DFT results

* amorphous SiO2 with 4.1 OH per nm², etch step (*O)3SiCl + HCl(g) → (*O)2SiCl2 + *OH (HCl breaking the Si-O back bond), at the Si that starts bonded to O at 1.61, O at 1.62, O at 1.64 and Cl at 2.04 Å, whose 1.64 Å bond breaks, 1.45 nm² cell: transition-state theory on RPBE//r2SCAN+rVV10 (remark: r2SCAN+rVV10 missed its lab check on barriers; one patch of a glass that a learned potential made; one site of one small amorphous model; the reference surface relaxed to a lower form; the surface is metastable, as it has a lower form) log₁₀ of the barrier-crossing rate (s⁻¹ per free site) from the gas phase at 25 °C and 1 Torr -20.9, log₁₀ of the barrier-crossing rate (s⁻¹ per free site) from the gas phase at 250 °C and 1 Torr -11.0, log₁₀ of the barrier-crossing rate (s⁻¹ per free site) from the gas phase at 600 °C and 1 Torr -5.7
* Si(111) surface with H termination, reaction Si2H6(g) + H* → SiH3* + SiH4(g) (exchange with a surface group; the molecule's Si atom gives one of its own H atoms to the leaving group, and takes the surface's) at a surface Si atom, A = 1.15 nm² per surface cell: transition-state theory on RPBE//r2SCAN+rVV10 (remark: not checked against measurements; a higher saddle may lie on the way) log10 r (r in s⁻¹ per free site), from the gas phase at 1 Torr and 400 °C -12.1, log10 r (r in s⁻¹ per free site), from the gas phase at 1 Torr and 600 °C -8.7, log10 r (r in s⁻¹ per free site), from the gas phase at 1 Torr and 800 °C -6.4, log10 r (r in s⁻¹ per free site), from the gas phase at 1 Torr and 1000 °C -4.9
* β-Si₃N₄(10-10) (clean surface), etch step *NH + HBr(g) → Br (on 1 Si) + *NH-H (HBr splitting its H-Br bond; once the site has reacted with 1 HBr), simulation cell of 1.32 nm²: transition-state theory on RPBE//r2SCAN+rVV10 (remark: not checked against measurements; a barrierless path may exist) log₁₀ of the barrier-crossing rate (s⁻¹ per free site) from the gas phase at 600 °C and 1 Torr 2.0
* bare (111) face of CoSi₂ whose outermost trilayer is Si–Co–Si, etch step HCl(g) → Cl (on 1 Si) + H (on 1 Co and 1 Si) (HCl breaking its H-Cl bond), surface area of 1.10 nm² per cell: transition-state theory on RPBE//r2SCAN+rVV10 (remark: not checked against measurements) log10 r (r in s⁻¹ per free site) from the gas phase at 1 Torr, 25 °C -3.5, log10 r (r in s⁻¹ per free site) from the gas phase at 1 Torr, 250 °C -0.6, log10 r (r in s⁻¹ per free site) from the gas phase at 1 Torr, 600 °C 1.1
* hydrogen-passivated (2×1) reconstruction of the germanium (001) surface, outside the reaction site, reaction SiHCl3(g) → SiCl3* + H* (dissociative adsorption) at the two atoms of one dimer (bare Ge and bare Ge), A = 2.56 nm² per surface cell: transition-state theory on r2SCAN+rVV10 (remark: this method missed its lab check on barriers) log10 r (r in s⁻¹ per free site), from the gas phase at 1 Torr and 300 °C -0.5, log10 r (r in s⁻¹ per free site), from the gas phase at 1 Torr and 400 °C -0.2, log10 r (r in s⁻¹ per free site), from the gas phase at 1 Torr and 500 °C 0.0, log10 of the surface reaction rate constant in s⁻¹, starting from the adsorbed state, at 300 °C 7.5, log10 of the surface reaction rate constant in s⁻¹, starting from the adsorbed state, at 400 °C 8.1, log10 of the surface reaction rate constant in s⁻¹, starting from the adsorbed state, at 500 °C 8.6
* clean GaAs(001)-β2(2×4), reaction GaCl3(g) → GaCl2* + Cl* (dissociative adsorption; GaCl2 goes to the Ga atom and Cl to the As atom) at a threefold atom at the trench's edge and the dimer atom that it bears (bare Ga and bare As), 2.55 nm² cell: transition-state theory on HSE06-D3(BJ)//r2SCAN+rVV10 (remark: r2SCAN+rVV10 missed its lab check on barriers; one fragment hasn't reached its own site) log10 r (r in s⁻¹ per free site), from the gas phase at 1 Torr and 550 °C 1.2, log10 r (r in s⁻¹ per free site), from the gas phase at 1 Torr and 700 °C 1.4, log10 of the surface reaction rate constant in s⁻¹, starting from the adsorbed state, at 400 °C -0.7, log10 of the surface reaction rate constant in s⁻¹, starting from the adsorbed state, at 550 °C 1.9, log10 of the surface reaction rate constant in s⁻¹, starting from the adsorbed state, at 700 °C 3.7
* clean Si(001)-(2×1) surface, reaction SiH3Cl(g) → SiH2Cl* + H* (dissociative adsorption; SiH2Cl goes to the Ge atom and H to the Si atom) at neighbouring atoms of two dimers in one row (bare Si and bare Ge), A = 2.36 nm² per surface cell: transition-state theory on HSE06-D3(BJ)//r2SCAN+rVV10 (remark: r2SCAN+rVV10 missed its lab check on barriers; a state with two lone dangling bonds may have a lower, spin-polarized form) log10 r (r in s⁻¹ per free site), from the gas phase at 1 Torr and 400 °C 1.7, log10 r (r in s⁻¹ per free site), from the gas phase at 1 Torr and 600 °C 1.7, log10 r (r in s⁻¹ per free site), from the gas phase at 1 Torr and 800 °C 1.8, log10 r (r in s⁻¹ per free site), from the gas phase at 1 Torr and 1000 °C 1.9, log10 of the surface reaction rate constant in s⁻¹, starting from the adsorbed state, at 400 °C 7.8, log10 of the surface reaction rate constant in s⁻¹, starting from the adsorbed state, at 600 °C 8.6
* hydroxylated MgO(111) with 13.1 bridging OH per nm², reaction O-Mg(C5H5)* + H2O → O-Mg(OH)* + CpH (co-reactant's ligand exchange; following O-H* + MgCp2 → O-Mg(C5H5)* + CpH; the grafted Mg is bonded to one O and two OH of the surface), A = 0.91 nm² per surface cell: transition-state theory on HSE06-D3(BJ)//r2SCAN+rVV10 (remark: r2SCAN+rVV10 missed its lab check on barriers; a lower path may exist; the products lie above the transition state) log10 r (r in s⁻¹ per free site), from the gas phase at 1 Torr and 100 °C -1.5, log10 r (r in s⁻¹ per free site), from the gas phase at 1 Torr and 200 °C -0.7, log10 r (r in s⁻¹ per free site), from the gas phase at 1 Torr and 300 °C -0.1, log10 r (r in s⁻¹ per free site), from the gas phase at 1 Torr and 400 °C 0.3, log10 of the surface reaction rate constant in s⁻¹, starting from the adsorbed state, at 100 °C 0.3, log10 of the surface reaction rate constant in s⁻¹, starting from the adsorbed state, at 200 °C 3.0